At the rigid-ion Morse (force field) level, trigonal Sc2O3 (space group P-3m1) shows an energy per atom referenced to the R-3c structure of 259.3 meV per atom. At the rev-vdW-DF2 level, α-N (space group Pa-3) (starting from the P213 structure) shows an energy per atom referenced to the R-3c structure of -1.17 meV per atom. According to HISS, orthorhombic CO2 (space group Cmce) (remark: doubtful: it includes the strain energy of another functional's geometry) has an energy per atom referenced to the R-3c structure of -1.82 meV per atom.